{"formula": "aqueous oxidation of the Ge-Ge bond of Ge(OGeH3)3-GeH3 (a cluster model of germanium under its native oxide) by H2O2", "case": "3 extra explicit H2O, [etchant] = 1 M, multistep oxidation pathway", "xc": "r2SCAN-D4/SMD//B3LYP-D4", "remark": "this method missed its lab check", "G_rel of the reactant complex (RC) at 25 °C, with the infinitely separated reactants set to zero [kJ mol⁻¹]": 11.4, "Gibbs energy of the addition intermediate at 25 °C measured from the isolated reactants [kJ mol⁻¹]": 63.5, "ΔG(25 °C) for separated reactants → TS2 (Ge–Ge and O–O cleavage with Ge–O formation and H transfer) [kJ mol⁻¹]": 73.2, "Gibbs free energy of the product complex relative to the separated reactants at 25 °C [kJ mol⁻¹]": -352.2}
{"formula": "hydrolysis of the Si–N bond in the silicon nitride cluster model Si(OH)3-NHSiH3 by water in aqueous solution", "case": "cluster-continuum, 1 added explicit waters, pure H2O, addition–elimination via an adduct", "xc": "ωB97M-V/C-PCM//B3LYP-D4", "remark": "this method missed its lab check", "G_rel of the reactant complex (RC) at 25 °C, with the infinitely separated reactants set to zero [kJ mol⁻¹]": 13.6, "ΔG‡(TS1) relative to separated reactants (Si–O formation + 2 H transfers, 25 °C) [kJ mol⁻¹]": 102.5, "Gibbs energy of the addition intermediate at 25 °C measured from the isolated reactants [kJ mol⁻¹]": 23.8, "Gibbs free energy of the product complex relative to the separated reactants at 25 °C [kJ mol⁻¹]": -14.9}
{"formula": "aqueous H2SO5 oxidation of the Si-C bond in a Si(OH)2F-CH3 cluster representing low-k SiCOH", "case": "1 mol dm⁻³ preassociated etchant, 3 further water molecules treated explicitly, oxidation in more than one elementary step", "xc": "ωB97M-V/SMD//B3LYP-D4", "remark": "this method missed its lab check", "G_rel of the reactant complex (RC) at 25 °C, with the infinitely separated reactants set to zero [kJ mol⁻¹]": 16.8, "Gibbs energy of the addition intermediate at 25 °C measured from the isolated reactants [kJ mol⁻¹]": 66.4, "Gibbs free energy of the product complex relative to the separated reactants at 25 °C [kJ mol⁻¹]": -317.8}
{"formula": "OH⁻-mediated Ti–O bond scission in the TiO2 model cluster Ti(OH)3-OTi(OH)3 in water", "case": "no additional explicit H2O molecules, 1 mol/L etchant, hydrolytic route", "xc": "LC-ωPBE-D3(BJ)/SMD//B3LYP-D4", "remark": "this method missed its lab check; includes the metal's uptake of water; the metal may hold too few waters; with so few waters the separated reactants lie too high, so the etchant seems too reactive; forms with a further bridge, which can be much lower, were left out", "G_rel of the reactant complex (RC) at 25 °C, with the infinitely separated reactants set to zero [kJ mol⁻¹]": -89.6, "Gibbs free energy of activation for Ti–O bond cleavage at 25 °C relative to the separated reactants [kJ mol⁻¹]": -56.6, "Gibbs free energy of the product complex relative to the separated reactants at 25 °C [kJ mol⁻¹]": -69.8}
{"formula": "the aqueous cleavage of the Ge-O bond of Ge(OH)3-OGe(OH)3 (a cluster model of GeO2) by F⁻", "case": "no further explicit waters, etchant at 1 mol/L, associative path", "xc": "LC-ωPBE-D3(BJ)/SMD//B3LYP-D4", "remark": "this method missed its lab check; with so few waters the separated reactants lie too high, so the etchant seems too reactive", "G_rel of the reactant complex (RC) at 25 °C, with the infinitely separated reactants set to zero [kJ mol⁻¹]": -54.8, "ΔG_TS1 relative to the sum of the isolated reactants (Ge–F bond making, T = 25 °C) [kJ mol⁻¹]": -48.2, "Gibbs energy of the addition intermediate at 25 °C measured from the isolated reactants [kJ mol⁻¹]": -69.7, "Gibbs free energy of the product complex relative to the separated reactants at 25 °C [kJ mol⁻¹]": -20.1}
{"formula": "Sc–N bond cleavage in ScF2(H2O)-NHSc(OH)2(H2O) (a cluster model of ScN) by HF in aqueous solution", "case": "microsolvated by 3 extra waters, 1 mol/L etchant, metal binds the entering ligand first", "xc": "ωB97M-V/SMD//B3LYP-D4", "remark": "this method missed its lab check; includes the metal's uptake of water; the metal may hold too few waters; forms with a further bridge, which can be much lower, were left out", "G_rel of the reactant complex (RC) at 25 °C, with the infinitely separated reactants set to zero [kJ mol⁻¹]": -100.4, "ΔG_TS1 relative to the sum of the isolated reactants (Sc–F bond making, T = 25 °C) [kJ mol⁻¹]": -81.2, "Gibbs free energy of the intermediate (bond intact, new non-water ligand on the metal) relative to the separated reactants at 25 °C [kJ mol⁻¹]": -138.0, "ΔG_TS2 (Sc-N breaking + H transfer, T = 25 °C, relative to the free reactants) [kJ mol⁻¹]": -83.6, "Gibbs free energy of the product complex relative to the separated reactants at 25 °C [kJ mol⁻¹]": -189.6}
{"formula": "aqueous cleavage of the Si-O bond of SiF3-OAs(OH)2 (a cluster model of arsenic-doped oxide) by water (helped by H3PO4)", "case": "3 additional explicit water molecules, 1 M etchant, associative mechanism", "xc": "ωB97M-V/C-PCM//B3LYP-D4", "remark": "this method missed its lab check", "G_rel of the reactant complex (RC) at 25 °C, with the infinitely separated reactants set to zero [kJ mol⁻¹]": 23.9}
{"formula": "the aqueous cleavage of the Sc-N bond of Sc(OH)2(H2O)-NHSc(OH)2(H2O) (a cluster model of ScN) by acid hydrolysis with H3O⁺", "case": "3 further explicit waters, etchant at 1 mol/L, hydrolysis", "xc": "r2SCAN-D4/SMD//B3LYP-D4", "remark": "this method missed its lab check; includes the metal's uptake of water; the metal may hold too few waters; forms with a further bridge, which can be much lower, were left out", "G_rel of the reactant complex (RC) at 25 °C, with the infinitely separated reactants set to zero [kJ mol⁻¹]": -116.4, "Gibbs energy of the transition state relative to the separated reactants (Sc-N breaks and 2 H transfers, 25 °C) [kJ/mol]": -68.3, "Gibbs free energy of the product complex relative to the separated reactants at 25 °C [kJ mol⁻¹]": -171.8}
{"formula": "reaction [Si(OH)3–OB(OH)3]⁻(aq) + H2PO4⁻(aq) (Si–O cleavage, borosilicate glass cluster model)", "case": "3 additional explicit water molecules, 1 M etchant, associative mechanism", "xc": "PBE0-D3(BJ)/SMD//B3LYP-D4", "remark": "this method missed its lab check; continuum solvation is poor at so high a charge", "G_rel of the reactant complex (RC) at 25 °C, with the infinitely separated reactants set to zero [kJ mol⁻¹]": -12.1, "free energy of TS1 (Si–O formation with H transfer) relative to the isolated reactants at 25 °C [kJ mol⁻¹]": 43.2, "Gibbs energy of the addition intermediate at 25 °C measured from the isolated reactants [kJ mol⁻¹]": 31.8, "ΔG‡(TS2) with respect to the separated reactants for Si–O bond scission at 25 °C [kJ mol⁻¹]": 35.2, "Gibbs free energy of the product complex relative to the separated reactants at 25 °C [kJ mol⁻¹]": 0.9}
{"formula": "breaking of the Si–O bond of Si(CH3)2–O by the HF2⁻ ion in aqueous solution, in the Si(CH3)2O(SiH2O) ring representing a low-k organosilicate", "case": "3 additional explicit water molecules, 1 M etchant, associative mechanism", "xc": "ωB97M-V/SMD//B3LYP-D4", "remark": "this method missed its lab check", "G_rel of the reactant complex (RC) at 25 °C, with the infinitely separated reactants set to zero [kJ mol⁻¹]": 30.8, "free energy of TS1 (Si–F formation with H transfer) relative to the isolated reactants at 25 °C [kJ mol⁻¹]": 32.5, "Gibbs energy of the addition intermediate at 25 °C measured from the isolated reactants [kJ mol⁻¹]": 7.2, "Gibbs free energy of the product complex relative to the separated reactants at 25 °C [kJ mol⁻¹]": -79.9}
{"formula": "H3O⁺-assisted hydrolysis of the W–N bond of WO2(OH)-NHWO2OH (a model cluster for the oxidized tungsten nitride surface) in water", "case": "explicit solvation by 3 extra waters, 1 molar etchant, hydrolytic mechanism", "xc": "LC-ωPBE-D3(BJ)/SMD//B3LYP-D4", "remark": "this method missed its lab check; includes the metal's uptake of water; the metal may hold too few waters; forms with a further bridge, which can be much lower, were left out", "G_rel of the reactant complex (RC) at 25 °C, with the infinitely separated reactants set to zero [kJ mol⁻¹]": -51.0, "Gibbs free energy of activation for W–N bond cleavage at 25 °C relative to the separated reactants [kJ mol⁻¹]": -5.8, "Gibbs free energy of the product complex relative to the separated reactants at 25 °C [kJ mol⁻¹]": -95.7}
{"formula": "aqueous SiH(SiH3)(OH)-SiH3 + H2O reaction assisted by NH3 (Si–Si cleavage in a cluster model of silicon)", "case": "3 additional explicit water molecules, 1 M etchant, associative mechanism", "xc": "ωB97M-V/C-PCM//B3LYP-D4", "remark": "this method missed its lab check", "G_rel of the reactant complex (RC) at 25 °C, with the infinitely separated reactants set to zero [kJ mol⁻¹]": 20.7, "free energy of TS1 (Si–O formation with H transfer) relative to the isolated reactants at 25 °C [kJ mol⁻¹]": 49.7, "ΔG of the first intermediate (adduct) vs. separated reactants at 25 °C [kJ mol⁻¹]": 44.2, "ΔG(TS2, Si–Si cleavage) vs. separated reactants at 25 °C [kJ mol⁻¹]": 52.4, "ΔG of the second intermediate vs. separated reactants (bond broken, new group bound to the center, 25 °C) [kJ mol⁻¹]": 35.4, "Gibbs free energy change at 25 °C from the isolated reactants to the third transition state (transfer of hydrogen) [kJ mol⁻¹]": 41.3}
{"formula": "the aqueous cleavage of the Si-C bond of Si(OSiH3)(OH)2-CH3 (a cluster model of a low-k organosilicate) by OH⁻ with N(CH3)4⁺", "case": "3 further explicit waters, etchant at 1 mol/L, its parts already together, associative path", "xc": "r2SCAN-D4/SMD//B3LYP-D4", "remark": "this method missed its lab check", "G_rel of the reactant complex (RC) at 25 °C, with the infinitely separated reactants set to zero [kJ mol⁻¹]": -15.1, "ΔG_TS1 relative to the sum of the isolated reactants (Si–O bond making, T = 25 °C) [kJ mol⁻¹]": 37.5, "Gibbs energy of the addition intermediate at 25 °C measured from the isolated reactants [kJ mol⁻¹]": 26.5, "free energy of the second transition state (Si–C bond breaking and hydrogen transfer) relative to the isolated reactants at 25 °C [kJ mol⁻¹]": 118.5, "Gibbs free energy of the product complex relative to the separated reactants at 25 °C [kJ mol⁻¹]": -114.7}
{"formula": "aqueous cleavage of the Si-H bond of Si(OH)-H on an edge of a ten-atom cage cut from silicon and capped with H, as on a (100) face (a cluster model of silicon) by water (helped by NH3)", "case": "3 additional explicit water molecules, 1 M etchant, associative mechanism", "xc": "PBE0-D3(BJ)/SMD//B3LYP-D4", "remark": "this method missed its lab check", "G_rel of the reactant complex (RC) at 25 °C, with the infinitely separated reactants set to zero [kJ mol⁻¹]": 5.4, "free energy of TS1 (Si–O formation with H transfer) relative to the isolated reactants at 25 °C [kJ mol⁻¹]": 41.8, "ΔG of the first intermediate (adduct) vs. separated reactants at 25 °C [kJ mol⁻¹]": 35.7, "ΔG of the second intermediate vs. separated reactants (bond broken, new group bound to the center, 25 °C) [kJ mol⁻¹]": 45.5, "Gibbs free energy change at 25 °C from the isolated reactants to the third transition state (transfer of hydrogen) [kJ mol⁻¹]": 44.7, "Gibbs free energy of the product complex relative to the separated reactants at 25 °C [kJ mol⁻¹]": -61.2}
{"formula": "aqueous H2O2/HCl oxidation of the Si-H bond, with Si(SiH3)(OH)2-H as a cluster model of silicon", "case": "1 mol dm⁻³ preassociated etchant, 3 further water molecules treated explicitly, oxidation in more than one elementary step", "xc": "ωB97M-V/C-PCM//B3LYP-D4", "remark": "this method missed its lab check", "G_rel of the reactant complex (RC) at 25 °C, with the infinitely separated reactants set to zero [kJ mol⁻¹]": 9.8, "ΔG‡(TS1) relative to separated reactants (Si–O formation + 2 H transfers, 25 °C) [kJ mol⁻¹]": 54.2, "Gibbs energy of the addition intermediate at 25 °C measured from the isolated reactants [kJ mol⁻¹]": 38.8, "Gibbs energy of the second transition state relative to the separated reactants, H–O forms, Si–H breaks, O–O breaks and 2 H transfers, 25 °C [kJ mol⁻¹]": 102.7, "Gibbs free energy of the product complex relative to the separated reactants at 25 °C [kJ mol⁻¹]": -450.5}
{"formula": "the aqueous cleavage of the Y-O bond of Y(OH)F(H2O)-OY(OH)2(H2O) (a cluster model of Y2O3) by HF with H3O⁺", "case": "3 further explicit waters, etchant at 1 mol/L, its parts already together, a path on which the metal first binds the new group", "xc": "ωB97M-V/SMD//B3LYP-D4", "remark": "this method missed its lab check; includes the metal's uptake of water; the metal may hold too few waters; forms with a further bridge, which can be much lower, were left out", "G_rel of the reactant complex (RC) at 25 °C, with the infinitely separated reactants set to zero [kJ mol⁻¹]": -205.7, "Gibbs free energy of the product complex relative to the separated reactants at 25 °C [kJ mol⁻¹]": -203.7}
{"formula": "the aqueous cleavage of the Si-N bond of Si(NH2)3-NH2 (a cluster model of silicon nitride) by water", "case": "no further explicit waters, etchant at 1 mol/L, associative path", "xc": "DLPNO-CCSD(T)/CBS//B3LYP-D4 plus ωB97M-V/SMD solvation", "remark": "this method missed its lab check", "G_rel of the reactant complex (RC) at 25 °C, with the infinitely separated reactants set to zero [kJ mol⁻¹]": 6.6, "free energy of TS1 (Si–O formation with H transfer) relative to the isolated reactants at 25 °C [kJ mol⁻¹]": 103.4, "Gibbs energy of the addition intermediate at 25 °C measured from the isolated reactants [kJ mol⁻¹]": 1.3, "ΔG‡(TS2) with respect to the separated reactants for Si–N bond scission at 25 °C [kJ mol⁻¹]": 4.1, "Gibbs free energy of the product complex relative to the separated reactants at 25 °C [kJ mol⁻¹]": -37.8}
{"formula": "aqueous oxidation of the Si-H bond of SiH(NH2)2-H (a cluster model of hydrogen-rich nitride or polysilazane) by peracetic acid", "case": "3 extra explicit H2O, [etchant] = 1 M, multistep oxidation pathway", "xc": "r2SCAN-D4/SMD//B3LYP-D4", "remark": "this method missed its lab check", "G_rel of the reactant complex (RC) at 25 °C, with the infinitely separated reactants set to zero [kJ mol⁻¹]": 19.5, "Gibbs energy of the addition intermediate at 25 °C measured from the isolated reactants [kJ mol⁻¹]": -30.5, "Gibbs free energy of TS2 (H–O bond formation, Si–H and O–O bond cleavage) relative to the separated reactants at 25 °C [kJ mol⁻¹]": -16.8, "Gibbs free energy of the product complex relative to the separated reactants at 25 °C [kJ mol⁻¹]": -507.7}
{"formula": "Ge-H cleavage, GeH(SiH3)2-H cluster for SiGe, water assisted by H3PO4, aqueous", "case": "3 more waters included explicitly, 1 mol dm⁻³ etchant, proceeds directly with no adduct", "xc": "PBE0-D3(BJ)/SMD//B3LYP-D4", "remark": "this method missed its lab check", "G_rel of the reactant complex (RC) at 25 °C, with the infinitely separated reactants set to zero [kJ mol⁻¹]": 31.3, "Gibbs energy of activation Δ‡G from separated reactants (germanium–oxygen bond formation, germanium–hydrogen bond cleavage and hydrogen transfer, T = 25 °C) [kJ mol⁻¹]": 146.4, "Gibbs free energy of the product complex relative to the separated reactants at 25 °C [kJ mol⁻¹]": 38.8}
{"formula": "aqueous cleavage of the Ge-Si bond of Ge(OH)2-Si on an edge of a ten-atom cage cut from silicon and capped with H, as on a (100) face, with Si elsewhere (a cluster model of SiGe) by F⁻", "case": "3 additional explicit water molecules, 1 M etchant, associative mechanism", "xc": "r2SCAN-D4/SMD//B3LYP-D4", "remark": "this method missed its lab check", "G_rel of the reactant complex (RC) at 25 °C, with the infinitely separated reactants set to zero [kJ mol⁻¹]": 13.7, "ΔG_TS1 relative to the sum of the isolated reactants (Ge–F bond making, T = 25 °C) [kJ mol⁻¹]": 44.7, "ΔG of the first intermediate (adduct) vs. separated reactants at 25 °C [kJ mol⁻¹]": 31.6, "ΔG of the second intermediate vs. separated reactants (bond broken, new group bound to the center, 25 °C) [kJ mol⁻¹]": 90.1, "Gibbs free energy change at 25 °C from the isolated reactants to the third transition state (transfer of hydrogen) [kJ mol⁻¹]": 96.7, "Gibbs free energy of the product complex relative to the separated reactants at 25 °C [kJ mol⁻¹]": 39.6}
{"formula": "H2PO4⁻ attack on SiF3-OH in aqueous solution with Si–O bond cleavage", "case": "3 additional explicit water molecules, 1 M etchant, associative mechanism", "xc": "LC-ωPBE-D3(BJ)/SMD//B3LYP-D4", "remark": "this method missed its lab check", "G_rel of the reactant complex (RC) at 25 °C, with the infinitely separated reactants set to zero [kJ mol⁻¹]": 3.3, "ΔG_TS1 relative to the sum of the isolated reactants (Si–O bond making, T = 25 °C) [kJ mol⁻¹]": 11.4, "ΔG of the first intermediate (adduct) vs. separated reactants at 25 °C [kJ mol⁻¹]": -22.4, "free energy of intermediate 2 (an adduct) with respect to the isolated reactants at 25 °C [kJ mol⁻¹]": 4.7, "Gibbs energy ΔG of the Si–O bond-breaking transition state TS3 at 25 °C referenced to infinitely separated reactants [kJ mol⁻¹]": 25.9, "Gibbs free energy of the product complex relative to the separated reactants at 25 °C [kJ mol⁻¹]": 19.2}
{"formula": "HF2⁻-mediated Ge–O bond scission in the GeO2 model cluster Ge(OH)3-OGe(OH)3 in water", "case": "2 additional explicit water molecules, 1 M etchant, associative mechanism", "xc": "ωB97M-V/SMD//B3LYP-D4", "remark": "this method missed its lab check", "G_rel of the reactant complex (RC) at 25 °C, with the infinitely separated reactants set to zero [kJ mol⁻¹]": -2.7, "free energy of TS1 (Ge–F formation with H transfer) relative to the isolated reactants at 25 °C [kJ mol⁻¹]": 6.0, "Gibbs energy of the addition intermediate at 25 °C measured from the isolated reactants [kJ mol⁻¹]": -0.1, "ΔG_TS2 (Ge-O breaking + H transfer, T = 25 °C, relative to the free reactants) [kJ mol⁻¹]": 10.6, "Gibbs free energy of the product complex relative to the separated reactants at 25 °C [kJ mol⁻¹]": -24.7}
{"formula": "aqueous cleavage of the Si-Si bond of SiHF-Si on an edge of a ten-atom silicon cage capped with H, as on a (100) face (a cluster model of silicon), by F⁻ with NH4⁺", "case": "associative route in 1 M pre-associated etchant with 3 extra explicit solvent waters", "xc": "LC-ωPBE-D3(BJ)/SMD//B3LYP-D4", "remark": "this method missed its lab check", "G_rel of the reactant complex (RC) at 25 °C, with the infinitely separated reactants set to zero [kJ mol⁻¹]": 10.6, "ΔG of the first intermediate (adduct) vs. separated reactants at 25 °C [kJ mol⁻¹]": 7.6, "ΔG of the second intermediate vs. separated reactants (bond broken, new group bound to the center, 25 °C) [kJ mol⁻¹]": 76.6, "INT3 free energy at 25 °C referenced to infinitely separated reactants (after bond scission, with a new group on the reaction center) [kJ mol⁻¹]": 76.3, "relative Gibbs energy of TS4 (hydrogen transfer, 25 °C, separated reactants taken as zero) [kJ mol⁻¹]": 74.7, "Gibbs free energy of the product complex relative to the separated reactants at 25 °C [kJ mol⁻¹]": -65.1}
{"formula": "cleavage of the Si-N bond of Si(NHSiH3)2(OH)-NHSiH3, a silicon nitride model cluster, by H₂O with acetic acid assistance in water", "case": "3 additional explicit water molecules, 1 M etchant, associative mechanism", "xc": "r2SCAN-D4/SMD//B3LYP-D4", "remark": "this method missed its lab check", "G_rel of the reactant complex (RC) at 25 °C, with the infinitely separated reactants set to zero [kJ mol⁻¹]": 14.8, "free energy of TS1 (Si–O formation with H transfer) relative to the isolated reactants at 25 °C [kJ mol⁻¹]": 56.2, "Gibbs energy of the addition intermediate at 25 °C measured from the isolated reactants [kJ mol⁻¹]": 22.2, "Gibbs free energy of the product complex relative to the separated reactants at 25 °C [kJ mol⁻¹]": -20.9}